* triclinic C28H12F4N4O2S2 (P-1), at 2 GPa: r2SCAN+D3(BJ) longest N–X distance (X = first-shell neighbor) 1.157 Å, volumetric strain -9.822 %
* tetragonal intermetallic Mg2GdAg (I4/mmm): r2SCAN meta-GGA aggregate shear-wave velocity V_S 1.844 km/s, Debye temperature (elastic) 219.5 K